Co2Al2Sn (space group P-3m1, no. 164) was studied in DFT (r2SCAN), where its density equals 6.567 g cm⁻³, its mean nearest-neighbour (NN) spacing equals 2.417 angstrom, its lattice parameter along the a axis equals 4.164 angstrom, its c-axis length equals 4.893 angstrom and its average nearest-neighbor distance at the 6-coordinate Sn site equals 2.512 angstrom.